DFT-r2SCAN run on FeB (Cmcm) finished: temperature derivative of thermal pressure in the a direction at room temperature = 5.3 MPa/K, temperature derivative of thermal pressure in the b direction at room temperature = 4.7 MPa/K, thermal pressure coefficient along the c axis at room temperature = 6.2 MPa/K
r2SCAN + spin-orbit coupling run on ordered BaTe0.5Se0.25S0.25 (No. 10), n-type carriers finished: Seebeck coefficient S at T = 600 K and doping concentration 1e+18 cm⁻³ = -587 uV/K, Seebeck coefficient S at T = 600 K and doping concentration 1e+19 cm⁻³ = -390 uV/K, Seebeck coefficient S at T = 600 K and doping concentration 1e+20 cm⁻³ = -200 uV/K, Seebeck coefficient S at T = 600 K and doping concentration 1e+21 cm⁻³ = -64 uV/K
DFT-HSE06 run on barium titanium oxide (BaTiO3) (No. 20) finished: electronic dielectric constant = 4.76, refractive index = 2.18, double refraction = 0.098, below-gap reflectance = 0.138, electronic polarizability = 8.85 Å³ per formula unit; vs experiment: BaTiO3 (P4mm): electronic permittivity = 5.4; BaTiO3 (cubic): refractive index = 2.42 (at 633 nm, above Curie temperature); BaTiO3 (tetragonal, P4mm): size of the birefringence = 0.073 (single crystal, 293 K, average of four crystals, optically negative)
DFT-r2SCAN run on Ho2Be2SiO7 (P-421m) finished: centre of the most intense infrared absorption band = 929 cm^-1, maximum IR mode intensity = 1611 km/mol, total infrared intensity = 9340 km/mol, maximum polar-mode LO frequency ωLO = 1108 cm^-1
HSE06 + spin-orbit coupling run on ordered CuBSe1.5S0.5 (No. 5), n-type carriers finished: Seebeck coefficient S at room temperature and doping concentration 1e+18 cm⁻³ = -381 uV/K, Seebeck coefficient S at room temperature and doping concentration 1e+19 cm⁻³ = -193 uV/K, Seebeck coefficient S at room temperature and doping concentration 1e+20 cm⁻³ = -74 uV/K, Seebeck coefficient S at room temperature and doping concentration 1e+21 cm⁻³ = -34 uV/K
DFT-r2SCAN run on Zn3SeS2 (No. 9), at 300 K finished: phonon frequency at which cumulative κ_lat reaches 50% of the total = 44 cm^-1, phonon frequency at which cumulative κ_lat reaches 90% of the total = 78 cm^-1
HSE06 + spin-orbit coupling run on α-ditantalum carbide (No. 164) finished: intrinsic σ/τ at room temperature = 140 ×10¹⁸ per Ω m s, intrinsic σ/τ at 600 K = 150 ×10¹⁸ per Ω m s, intrinsic σ/τ at 900 K = 160 ×10¹⁸ per Ω m s
DFT-r2SCAN run on Na2MgSi5O12 (P2/c) finished: maximum polar-mode LO frequency ωLO = 1193 cm^-1
DFT-r2SCAN run on BaGe2O2N2 (No. 60) (remark: has imaginary modes; without LO-TO splitting) finished: ω_max(Γ) = 871 cm^-1
DFT-r2SCAN run on Mg3Se2S (No. 9) finished: refractive index for light polarized at θ = 78° from z and φ = 180° from x = 2.023, refractive index for light polarized along the b axis = 2.024, refractive index for light polarized at θ = 12° from z and φ = 0° from x = 2.024
HSE06 + spin-orbit coupling run on ordered Cs0.5Li0.5Br (No. 129), hole-type charge carriers finished: Seebeck coefficient S at T = 600 K and doping concentration 1e+18 cm⁻³ = 707 uV/K, Seebeck coefficient S at T = 600 K and doping concentration 1e+19 cm⁻³ = 509 uV/K, Seebeck coefficient S at T = 600 K and doping concentration 1e+20 cm⁻³ = 311 uV/K, Seebeck coefficient S at T = 600 K and doping concentration 1e+21 cm⁻³ = 123 uV/K
DFT-r2SCAN run on HfF4 (C2/c) finished: maximum polar-mode LO frequency ωLO = 688 cm^-1
r2SCAN+rVV10 run on K4PtAs2 (R-3m) finished: phonon contribution to the Helmholtz free energy (T = 50 K) = 18 meV/atom, phonon contribution to the Helmholtz free energy (T = 100 K) = 10 meV/atom, phonon contribution to the Helmholtz free energy (T = 200 K) = -20 meV/atom, phonon contribution to the Helmholtz free energy (T = 298 K) = -62 meV/atom, phonon contribution to the Helmholtz free energy (T = 600 K) = -235 meV/atom, phonon contribution to the Helmholtz free energy (T = 1000 K) = -525 meV/atom
DFT-r2SCAN run on DyP5 (No. 11) finished: phonon cut-off frequency ν_max = 507 cm^-1, average phonon frequency = 270 cm^-1, Debye characteristic temperature from the first moment of the phonon spectrum = 519 K, largest frequency gap in the phonon band structure = 87 cm^-1, E_ZPE = 50.3 meV/atom, constant-volume specific heat capacity at 298 K = 0.400 J/g·K
r2SCAN + spin-orbit coupling run on Sr4SnO6 (No. 167), n-type carriers finished: Seebeck coefficient S at room temperature and doping concentration 1e+18 cm⁻³ = -365 uV/K, Seebeck coefficient S at room temperature and doping concentration 1e+19 cm⁻³ = -178 uV/K, Seebeck coefficient S at room temperature and doping concentration 1e+20 cm⁻³ = -52 uV/K
DFT-r2SCAN run on Li4Be3(PO4)3Cl (No. 218) finished: maximum polar-mode LO frequency ωLO = 1157 cm^-1
r2SCAN and r2SCAN+rVV10 run on ScPSe3S (No. 2) finished: static relative permittivity = 9.8
DFT-r2SCAN run on MnP-type ZrTe (Pnma) finished: mean αL (1000 K) = 10.6 10⁻⁶/K
DFT-r2SCAN run on La2H4S (No. 166), at 600 K finished: lattice thermal conductivity = 6.2 W/(m K), κ_lat without phonon-isotope scattering = 6.2 W/(m K), lattice thermal conductivity including grain-boundary scattering (100 nm grains) = 4.7 W/(m K), thermal diffusivity due to phonons = 2.7 mm²/s, ρc_v = 2.31 MJ/(m³ K), mode-heat-capacity-weighted average anharmonic linewidth as a percentage of frequency = 4.2
r2SCAN+rVV10 run on HgSnSe (No. 156) finished: calculated band gap including spin-orbit coupling = 0.00 eV
r2SCAN + spin-orbit coupling run on ordered AgGaSe0.5S1.5 (No. 5), n-type carriers finished: Seebeck coefficient S at room temperature and doping concentration 1e+18 cm⁻³ = -264 uV/K, Seebeck coefficient S at room temperature and doping concentration 1e+19 cm⁻³ = -101 uV/K, Seebeck coefficient S at room temperature and doping concentration 1e+20 cm⁻³ = -27 uV/K
DFT-r2SCAN run on Lu7YO12 (No. 24) finished: mean vibrational wavenumber of the Lu sublattice = 142 cm^-1, mean vibrational wavenumber of the Y sublattice = 209 cm^-1, mean vibrational wavenumber of the O sublattice = 423 cm^-1
r2SCAN+U and HSE06 run on NaTiF4 (No. 60) finished: maximum polar-mode LO frequency ωLO = 691 cm^-1
r2SCAN + spin-orbit coupling run on K3Ta3O6(BO3)2 (P-62m), electrons finished: Seebeck coefficient S at room temperature and doping concentration 1e+18 cm⁻³ = -440 uV/K, Seebeck coefficient S at room temperature and doping concentration 1e+19 cm⁻³ = -248 uV/K, Seebeck coefficient S at room temperature and doping concentration 1e+20 cm⁻³ = -96 uV/K, Seebeck coefficient S at room temperature and doping concentration 1e+21 cm⁻³ = -33 uV/K